Fe₃Al₂Si in P3̄m1, #164, Zn atom occupying a Si lattice site, substituted fraction x = 1/9 | r²SCAN (remark: doubtful) | substitution energy E_sub: 0.90 eV
Ti₂Cr₂GaS₈ in Imm2, #44, Se atom occupying a S lattice site (next to 2 Cr, 1 Ga and 1 Ti), substituted fraction x = 1/16 | HSE (remark: doubtful: it includes the strain energy of another functional's geometry) | substitution energy E_sub: 0.32 eV
ZnGaAlS₄ in I4̄, #82, B atom occupying a Zn lattice site, substituted fraction x = 1/5 | DFT-LDA (remark: doubtful: it includes the strain energy of another functional's geometry) | substitution energy E_sub: 3.18 eV
ordered Hf₀.₆Ti₀.₄Se₂ in P3̄m1, #164, N atom occupying a Se lattice site (site 3 of 5), substituted fraction x = 1/30 | rVV10 | substitution energy E_sub: 0.34 eV
La₂PtAuZn₄ in Amm2, #38, Co atom occupying a Pt lattice site, substituted fraction x = 1/4 | HSE | substitution energy E_sub: 2.98 eV
inverse perovskite Sr₃GeO in Pnma, #62, Cl atom occupying an O lattice site, substituted fraction x = 1/8 | GGA-PBEsol | substitution energy E_sub: 3.12 eV
W3MoO12 in Pmm2, Nb substituting for W (site 2 of 2), 1 in 6 | PET-OMAD-S (machine-learned potential) | substitution energy E_sub: -0.21 eV
hexagonal LiO, Cr atom occupying a Li lattice site (site 1 of 2), substituted fraction x = 1/36 | r²SCAN (remark: doubtful) | substitution energy E_sub: 1.47 eV
Y₂Mn₃FeSi₄ in P4̄m2, #115, Co atom occupying a Fe lattice site, substituted fraction x = 1/4 | r²SCAN (remark: doubtful) | substitution energy E_sub: -0.45 eV
HfCo₃Al₂ in P3̄m1, #164, Ir atom occupying a Co lattice site (next to 4 Al and 4 Hf), substituted fraction x = 1/18 | r²SCAN (remark: doubtful: the cell isn't fully relaxed) | substitution energy E_sub: -0.97 eV
hexagonal perovskite Ba₅Nb₄O₁₅, Ir atom occupying a Nb lattice site (6-fold site), substituted fraction x = 1/4 | SevenNet-l3i5 (machine-learned potential) | substitution energy E_sub: 7.18 eV
MgZr2In in P4/mmm, Pb substituting for Mg, 1 in 8 | r²SCAN | substitution energy E_sub: -0.42 eV